| Formula | Theory | Minimum Ba-C distance from the central atom to a ligand [Å] | r_max(Ba–C), central atom to ligand [Å] | IAO atomic charge at the Ba center [e] | q(Ba) of the central atom from Bader analysis [e] |
|---|---|---|---|---|---|
| gaseous Ba(MeCp)2 | PBE0-D3(BJ) | 2.901 | 2.950 | 1.93 | 1.45 |